DFT results

EAM (force field) run on tetragonal TaTi2Mo5 (I4/mmm) finished: lowest optical phonon at the zone centre (negative if imaginary) = 106.6 cm⁻¹
SevenNet-l3i5+D3(BJ) (machine-learned potential) run on orthorhombic Zn2ZrO4 (Imma) finished: lowest optical phonon at the zone centre (negative if imaginary) = 20.61 cm⁻¹
DFT (PBEsol) run on monoclinic Mg3ZnSeTe3 (Cm) finished: lowest optical phonon at the zone centre (negative if imaginary) = 37.54 cm⁻¹
rev-vdW-DF2 run on LaAg2Al2 (I4/mmm) finished: lowest optical phonon at the zone centre (negative if imaginary) = 64.97 cm⁻¹
SevenNet-0 (machine-learned potential) run on orthorhombic KNaCa2F2Br4 (Amm2) finished: lowest optical phonon at the zone centre (negative if imaginary) = 35.85 cm⁻¹
DFT (PBEsol) run on monoclinic Ag2Al2SSe3 (C2), +2.4% axial strain in the [100] direction finished: lowest optical phonon at the zone centre (negative if imaginary) = 26.27 cm⁻¹
hybrid DFT (HSE06) run on antiperovskite La3InO finished: lowest optical phonon at the zone centre (negative if imaginary) = 87.69 cm⁻¹
DFT (r2SCAN) run on rhombohedral LiLa2NbO6 (R3) (remark: doubtful) finished: lowest optical phonon at the zone centre (negative if imaginary) = -51.47 cm⁻¹, mean electronic relative permittivity = 4.708, long-wavelength refractive index (mean over directions) = 2.170, birefringence (extraordinary less ordinary index) = -0.088
DFT (PBEsol) run on tetragonal Ga5PAs4 (I-4m2), (001) biaxial strain, ε = +0.8% finished: lowest optical phonon at the zone centre (negative if imaginary) = 60.87 cm⁻¹
DFT (PBEsol) run on rhombohedral SrCa3Ag6Al2 (R3m) finished: lowest optical phonon at the zone centre (negative if imaginary) = 60.29 cm⁻¹
DFT (PBEsol) run on hexagonal BaAuCu (P-6m2) finished: lowest optical phonon at the zone centre (negative if imaginary) = 80.33 cm⁻¹, resistivity from phonons at 300 K (in the basal plane) = 13.29 μΩ cm, resistivity from phonons at 300 K (along c) = 23.57 μΩ cm, electron-phonon coupling constant λ = 0.212, electrons' mean free path at 300 K = 14.66 nm
hybrid DFT (HSE06) run on trigonal ZrNb2Si2C5 (P3m1) finished: lowest optical phonon at the zone centre (negative if imaginary) = 39.79 cm⁻¹
DFT (PBEsol) run on triclinic Cd2MgZn3Se6 (P1) finished: lowest optical phonon at the zone centre (negative if imaginary) = 41.62 cm⁻¹
hybrid DFT (HSE06) run on rhombohedral Mo2GeSn (R-3m) finished: lowest optical phonon at the zone centre (negative if imaginary) = -61.98 cm⁻¹
DFT (r2SCAN) run on monoclinic Cs2ScAlTe4 (C2), (001) biaxial strain, ε = +1% finished: lowest optical phonon at the zone centre (negative if imaginary) = 22.10 cm⁻¹, mean electronic relative permittivity = 4.247, long-wavelength refractive index (mean over directions) = 2.061
DFT (LDA) run on wurtzite indium monoarsenide (P63mc), +2% axial strain in the [11-20] direction finished: lowest optical phonon at the zone centre (negative if imaginary) = 36.30 cm⁻¹